Crystal; Space group; Case; Theory; Result
GaPd₂SrP; I4mm; -; SevenNet-l3i5 (machine-learned potential); lowest optical-branch frequency at the BZ center (negative for an imaginary mode) 70.30 cm-1
PbIn₄; P3̄m1; -; MACE-MPA-0 (machine-learned potential); volume 28.5 Å³/atom
Gd3Pd3AlGa2; Amm2; on the lattice of Gd3Ni3AlGa2; DFT (PBEsol); "average nearest-neighbour interatomic distance 2.655 Å; average Pd-site bond length (9 nearest neighbors) 2.732 Å"
GaIr₃La₂Si₄; P4̄m2; at 3 GPa; DFT (r2SCAN); volume change -1.876 %
Ga₆AuCa; P4/mmm; at 10 GPa; DFT (r2SCAN); volume 17.4 Å³/atom
Mo₄W₅Ta; P4/mmm; +1.5% biaxial strain in the (001) plane; rSCAN; "reflectance at 589 nm 58.19 %; optical constant n at 589 nm 3.748; k (589 nm) 3.648; optical constant n at 193 nm 1.137; k (193 nm) 3.256"
ScY₆BN₈; P2/m; -; hybrid DFT (HSE06); theoretical band gap 1.29 eV
VZr₂Ge₆; C222; -; PET-OMat-S (machine-learned potential); lowest optical-branch frequency at the BZ center (negative for an imaginary mode) 85.40 cm-1